When WAs$_{2}$Te$_{2}$ (space group P3m1) is calculated with r2SCAN, of the electrons alone, at long wavelengths, the birefringence Δn is 1.205 and the real part of the refractive index is 3.590.

When NaInTe$_{2}$ (space group R$\bar{3}$m) is calculated with r2SCAN, of the electrons alone, at long wavelengths, the birefringence Δn is 0.578 and the real part of the refractive index is 2.958.